Simulation summary

## bare cubic TaN(100), distorted, reaction RuCpEt(CO)2 → Ru(C5H5)(CO)2* + Et* (RuCpEt(CO)2 = dicarbonyl(cyclopentadienyl)(ethyl)ruthenium), 1.54 nm² cell
r2SCAN+rVV10 results
remark: a structure isn't fully relaxed; the ideal slab's distortion is peculiar to this cell
dTS(Ru–C) of the bond cleaved in the reaction: 2.42 Å
lower limit of the transition-state imaginary frequency: 499 cm^-1
ΔE_ZPE of the transition state with respect to the isolated reactants: -0.09 eV